With r2SCAN+rVV10, we obtain for the reaction P=O + NH3 → P(NH2)-OH of one molecule with one P=O bond in P-doped silica glass (PSG, atomic P/Si = 1/8, Si32P4O74 supercell) (at one 1.45 Å bond picked for a low transition state, with the attacked P bonded to 4 O, and the double bond's O to 1 P, with the molecule beside it, before it reacts) (remark: the glass is a bond-switching model; other bonds change too) a distance from the attacked P to the double bond's O of 1.46 Å, a P–N_mol distance at the attacked P of 3.76 angstrom, a d(N_molecule–H_transferred) of 1.02 angstrom and a distance from the double bond's O to the transferred H of 3.27 Å. With r2SCAN+rVV10, we obtain for the reaction P=O + H2O → P(OH)-OH of one molecule with one P=O bond in BPSG (Si28B6P4O75 model, Si:B:P = 14:3:2) (at one 1.45 Å bond picked as typical, with the attacked P bonded to O at 1.45, O at 1.57, O at 1.57 and O at 1.58 Å, and the double bond's O to P at 1.45 Å, the 2nd of 2 such, with the molecule beside it, before it reacts) (remark: the glass is a bond-switching model) a distance from the attacked P to the double bond's O of 1.46 Å, a P–O_mol distance at the attacked P of 3.57 angstrom, a d(O_molecule–H_transferred) of 0.98 angstrom and a distance from the double bond's O to the transferred H of 1.89 Å.